Compound  System  Functional  Remark  C-O distance in the transition state (breaking bond) [Å]  Magnitude of the transition state's imaginary frequency (rigid slab) [cm-1]  Net Bader charge on the adsorbate in the transition state [e]  Zero-point correction to the forward barrier [eV]
dissociation of adsorbed HCOOH to adsorbed HCO and OH on the Rh(211) surface with CH2CHCH2 preadsorbed at a coverage of 2.8 nm⁻²  lateral cell area: 1.07 nm²  rev-vdW-DF2  the layer rearranges into a higher form than its reference, and a lower one may exist  1.98  261  -0.65  -0.05